DFT results

We ran r²SCAN+rVV10 with HSE06 band edges on the Ti3C2Cl2–single-layer MoSSe (S side down) interface (remark: this method failed a lab check: a barrier's change between two contacts, against spectra) and found that its Schottky barrier height for electrons is 0.321 eV and its Schottky barrier height for holes is 1.626 eV.